formula & space group & case & functional & remark & result \\
\hline
c-silicon & - & arsenic substitutional paired with a selenium substitutional, charge 0, spin 1/2, about C3v symmetry, nucleus: Se with 3 Si at 2.41 Å, part of the defect, 2.41 Å from the atom with the most spin & DD-PBE0 on HSE06 geometries & probably depends on the cell's size; the isotropic part lacks core polarization & isotropic ⁷⁷Se hyperfine coupling constant 878 MHz; ⁷⁷Se anisotropic HFCC A$_{dip}$ (A∥ = A$_{iso}$ + 2A_dip) 10.9 MHz \\
TiN(111), with a full layer of NH in the places of the next N & - & reaction N-H* + ZrCl4 → N-ZrCl3* + HCl (first ligand exchange), 0.93 nm² cell & r2SCAN+rVV10 & - & Zr-N internuclear distance across the new bond in the optimized product structure 2.11 Å \\
CH$_2$CCHCCH/Ir(100) adsorption system & - & - & detailed balance with unit sticking on optB88-vdW//rev-vdW-DF2 & the same calculation in rev-vdW-DF2 missed its lab check on binding energies & desorption rate constant at 200 °C, log10(k/s⁻¹) -37.5; desorption rate constant at 300 °C, log10(k/s⁻¹) -27.4; desorption rate constant at 400 °C, log10(k/s⁻¹) -20.3 \\
bare Ti(0001) & - & surface Ti atom (bonded to 9 Ti, and to C of the adsorbate; level with the adsorbate-free surface's top heavy atom) beside reacted SiMe3(NMe2) (split into C5H14NSi (on Ti) and H (on Ti)), coverage 0.84 per nm² & r2SCAN ΔSCF on r2SCAN+rVV10 geometries & its lab check passed, but had no case like this; other products may be lower & binding energy of the Ti 2p3/2 photoemission line (zero at the Fermi level, calibrated using one measured line) 453.67 eV; ΔE$_B$(Ti 2p3/2) relative to the substrate line -0.06 eV; Ti 2p3/2 XPS shift due to initial-state effects, measured from the substrate's own peak 0.09 eV; final-state component of the Ti 2p3/2 CLS (referenced to the substrate line) -0.15 eV \\
Ag at the Σ7 (321)[-111] symmetric tilt grain boundary in bcc Mo & - & substituting for Mo, 2.69 solute atoms per nm² & PBEsol + Landauer transport & the same calculation in r2SCAN missed its lab check on pure metals' clean boundaries; the solute changed the boundary's structure; may not be converged & impurity-induced excess boundary resistance (resistance × area) 0.106 fΩ m²; specific resistance (resistance × area) 0.845 fΩ m²; average reflection probability R 51.0 %; Landauer–Büttiker conductance per unit area 0.6037 ×10¹⁵ S/m² \\
α-cristobalite SiO2(101) with 4.9 single silanols per nm² & - & reaction O-VO(OiPr)2* + H → O-VO(OiPr)(OCMe2)* + H2 (hydrogen abstraction by a radical; following O-H* + VO(OiPr)3 → O-VO(OiPr)2* + iPrOH; the grafted V is bonded to one O of the surface), 1.63 nm² cell & r2SCAN+rVV10 & not checked against measurements & activation barrier relative to the adsorbed state 0.01 eV; energy of the transition state above the separated reactants -0.04 eV; E$_a$,rev (from adsorbed products) 1.21 eV; ΔE‡_overall, largest rise from any state to a subsequent one, desorption step included 0.06 eV \\
reaction SiH2Cl2* → SiH2Cl* + Cl* on Si-terminated MnP-type RhSi(011) (axes b < a < c) precovered with 4.4 CH2CHCH2 per nm² & - & surface cell area 1.58 nm² & RPBE//rev-vdW-DF2 & the barrier may be too high, as the path starts above the reactants' lowest state; the layer rearranges into a higher form than its reference, and a lower one may exist; the reactant is unbound in this method, so this means little & intrinsic activation energy of the surface step, from the adsorbed reactant 3.75 eV \\
rearranged form of amorphous Al2O3 with OH, then modified (OH replaced by Cl: 5.4 per nm²) & - & recoil ejection of AlCl2 from the surface, kick along the outward normal to the group AlCl2 as a whole, which has 2 Al-O bonds to the surface and whose Al lies 1.77 Å below the highest atom, 1.11 nm² cell at 0 K, one trajectory after a recoil of 23.68 eV & r2SCAN molecular dynamics & a learned potential made the glass & sphere-integrated magnetic moment on the AlCl$_2$ fragment after 61.57 fs 0.00 μB; sphere-integrated magnetic moment on the AlCl$_2$ fragment after 72.07 fs 0.19 μB; sphere-integrated magnetic moment on the AlCl$_2$ fragment after 82.57 fs 0.29 μB; sphere-integrated magnetic moment on the AlCl$_2$ fragment after 94.57 fs 0.34 μB \\
4H-silicon carbide & - & magnesium dopant on a silicon site paired with a titanium dopant on a silicon site, both on k sites of Si, spin moment 1 μB in charge state -1 and 0 μB in charge state -2 & DD-r2SCAN & such values missed their lab check & reorganisation energy λ for q = -1, starting at the q = -2 equilibrium geometry 0.36 eV; S (q = -1, from the q = -2 geometry) 5.1; effective phonon energy at charge -1, -1/-2 configuration coordinate 62 meV; reorganisation energy λ for q = -2, starting at the q = -1 equilibrium geometry 0.43 eV; S (q = -2, from the q = -1 geometry) 5.7; effective phonon energy at charge -2, -1/-2 configuration coordinate 69 meV \\
amorphous Al2O3 on amorphous InGaZnO4 & - & O atom (bonded to 1 Al at 1.81 Å and 2 Ga at 1.88 to 1.94 Å; 4.5 Å from the defect's centre; 0.1 Å into the amorphous Al2O3 from the interface) at an O vacancy (charge +2; 0.2 Å into the amorphous InGaZnO4 from the interface) in a stack & PBEsol ΔSCF on HSE06 geometries & atoms' shifts narrowly missed their lab check; one small model of the interface; includes a wider rearrangement of the stack & final-state term in ΔE$_B$(O 1s), taking the interior mean of the defect-free amorphous Al$_2$O$_3$ as zero -0.60 eV \\
clean (100) facet of ZrN & - & ordered monolayer of the thiol C12H26S (R-SH → RS* + ½ H2, R = dodecyl), Γ = 3.18 molecules nm⁻², 1/cell & BEEF-vdW on rev-vdW-DF2 geometries & this kind of calculation missed its lab check; such changes were mostly too negative & work function change upon coating 0.87 eV \\
bare w-ZnO(10-10) & - & ordered monolayer of the carboxylic acid C8H8O2 (R-COOH → RCOO* + H*, R = benzyl, H* on a surface anion) & r2SCAN+rVV10 on rev-vdW-DF2 geometries & this kind of calculation missed its lab check & packing density with the lowest energy per molecule among 2.39, 2.98 and 3.98 2.39 molecules/nm² \\
cubic cadmium sulphide & No. 216 & (111) slab, one face of a slab cut with steps, 20.4 Å thick, lateral cell 8.31 by 8.31 Å, included angle 60°, S lying 1.03 Å under that face's outermost atom & DFT (r2SCAN) & may depend on the slab's thickness & Bader charge -0.94 e; closest S-Cd contact 2.508 Å \\
trigonal Cu$_2$Al$_3$ & No. 164 & randomly distributed Cu vacancies, Cu-site fraction 15%, overall site fraction 6.0/100 & DFT-PBEsol & - & minimum Cu–Cu nearest-neighbor distance 2.60 Å; smallest separation between any copper atom and its nearest aluminum neighbour 2.41 Å; minimum Al–Al nearest-neighbor distance 2.59 Å \\
bare (100)-oriented copper surface & - & ordered monolayer of the alcohol C18H38O (R-OH → RO* + ½ H2, R = octadecyl), Γ = 5.26 molecules nm⁻², 2/cell & BEEF-vdW on rev-vdW-DF2 geometries & this kind of calculation missed its lab check; such changes were mostly too negative & work function change upon coating -1.16 eV \\
β-Si$_3$N$_4$(0001) with NH$_2$ and NH coverages of 6.0 and 6.0 nm⁻² & - & band of the antisymmetric N-C stretch of CH3 bonded to N (2 modes per cell) at the reacting site after the step N-H* + Hf(NMe2)4 → N-Hf(NMe2)3* + HNMe2, cell area 1.5 nm² & rev-vdW-DF2 & not checked against measurements; the product may have lower forms & I$_{IR}$ per cell (E ⊥ surface) 12 km/mol \\